Calculated properties

PET-OMAD-S (machine-learned potential) predicts that AuAgCu [I4mm] has an elastic constant C44 of 53.80 GPa, a Poisson's ratio (Hill average) of 0.375, a longitudinal speed of sound in a polycrystal of 3.739 km/s, a transverse speed of sound in a polycrystal of 1.674 km/s and an elastic Debye temperature of 228.0 K.
PET-OMat-S (machine-learned potential) predicts that WRuNi2 [I-4m2] has an elastic constant C44 of 126.6 GPa, a Poisson's ratio (Hill average) of 0.321, a longitudinal speed of sound in a polycrystal of 5.417 km/s, a transverse speed of sound in a polycrystal of 2.784 km/s and an elastic Debye temperature of 396.3 K.
EAM (force field) predicts that Ta3Mo5 intermetallic [No. 99] has an elastic constant C44 of 102.7 GPa, a Poisson's ratio (Hill average) of 0.315, a longitudinal speed of sound in a polycrystal of 5.272 km/s, a transverse speed of sound in a polycrystal of 2.739 km/s and an elastic Debye temperature of 359.2 K.
PET-OMat-S (machine-learned potential) gives In4Al3Sb3As4 [R3m] an elastic constant C44 of 22.32 GPa, a Poisson's ratio (Hill average) of 0.278, a Vickers hardness (empirical estimate) of 3.703 GPa, a longitudinal speed of sound in a polycrystal of 4.072 km/s, a transverse speed of sound in a polycrystal of 2.257 km/s and an elastic Debye temperature of 241.7 K.
PBEsol gives Fe2Pd intermetallic [No. 227] an elastic constant C44 of 109.1 GPa, a largest spin moment on one atom of 2.276 μB, a Poisson's ratio (Hill average) of 0.291, a longitudinal speed of sound in a polycrystal of 5.774 km/s, a transverse speed of sound in a polycrystal of 3.134 km/s and an elastic Debye temperature of 451.4 K.
r2SCAN predicts that TaZrWMo intermetallic [No. 216] has an elastic constant C44 of 43.13 GPa, a Poisson's ratio (Hill average) of 0.383, a longitudinal speed of sound in a polycrystal of 4.576 km/s, a transverse speed of sound in a polycrystal of 1.992 km/s and an elastic Debye temperature of 257.5 K.
PET-MAD-S 1.6 (machine-learned potential) predicts that LaCu2B2C [No. 139] has an elastic constant C44 of 57.76 GPa, a Poisson's ratio (Hill average) of 0.322, a longitudinal speed of sound in a polycrystal of 5.482 km/s, a transverse speed of sound in a polycrystal of 2.809 km/s and an elastic Debye temperature of 406.3 K.
PET-OMat-S (machine-learned potential) predicts that Mg2ScCu intermetallic [No. 99] has an elastic constant C44 of 43.41 GPa, a Poisson's ratio (Hill average) of 0.276, a longitudinal speed of sound in a polycrystal of 5.137 km/s, a transverse speed of sound in a polycrystal of 2.857 km/s and an elastic Debye temperature of 350.2 K.
PBEsol predicts that ScHfRuNi intermetallic [No. 216] has an elastic constant C44 of 69.18 GPa, a Drude plasma energy (mean over directions) of 5.260 eV, a resistivity times mean free path, ρλ (mean over directions) of 9.152 10⁻¹⁶ Ω m², a Poisson's ratio (Hill average) of 0.340, a longitudinal speed of sound in a polycrystal of 4.904 km/s and a transverse speed of sound in a polycrystal of 2.412 km/s.
Stillinger-Weber (force field) gives Cd5S4Te [No. 82] an elastic constant C44 of 40.24 GPa, a Poisson's ratio (Hill average) of 0.242, a longitudinal speed of sound in a polycrystal of 4.506 km/s, a transverse speed of sound in a polycrystal of 2.628 km/s and an elastic Debye temperature of 291.2 K.
MACE-MPA-0 (machine-learned potential) predicts that the lithium tantalum bismuth oxide Li2TaBiO6 [No. 146] has an elastic constant C44 of 83.80 GPa, a Poisson's ratio (Hill average) of 0.218, a longitudinal speed of sound in a polycrystal of 5.287 km/s, a transverse speed of sound in a polycrystal of 3.173 km/s and an elastic Debye temperature of 461.5 K.
PET-MAD-S 1.6 (machine-learned potential) gives SrPd2Au4 intermetallic [No. 139] an elastic constant C44 of 19.82 GPa, a Poisson's ratio (Hill average) of 0.382, a longitudinal speed of sound in a polycrystal of 3.208 km/s, a transverse speed of sound in a polycrystal of 1.400 km/s and an elastic Debye temperature of 175.4 K.
PET-OMat-S (machine-learned potential) gives CsNaCdS2 [I-4m2] an elastic constant C44 of 4.22 GPa, a Poisson's ratio (Hill average) of 0.290, a longitudinal speed of sound in a polycrystal of 2.932 km/s, a transverse speed of sound in a polycrystal of 1.595 km/s and an elastic Debye temperature of 172.2 K.
r2SCAN gives MnFe2Al3 intermetallic [No. 123] (remark: doubtful: it relaxed to a cell whose proportions differ from the given one's by over 8%) an elastic constant C44 of 43.36 GPa and a largest spin moment on one atom of 3.388 μB.
PET-MAD-S 1.6 (machine-learned potential) predicts that Ca3Zn5O8 [P3m1] has an elastic constant C44 of 11.77 GPa, a Poisson's ratio (Hill average) of 0.412, a longitudinal speed of sound in a polycrystal of 5.646 km/s, a transverse speed of sound in a polycrystal of 2.182 km/s and an elastic Debye temperature of 307.1 K.
PBEsol gives BaCoAsO6 [No. 149] an elastic constant C44 of 37.89 GPa, a largest spin moment on one atom of 1.189 μB, a Poisson's ratio (Hill average) of 0.317, a longitudinal speed of sound in a polycrystal of 5.781 km/s, a transverse speed of sound in a polycrystal of 2.994 km/s and an elastic Debye temperature of 421.5 K.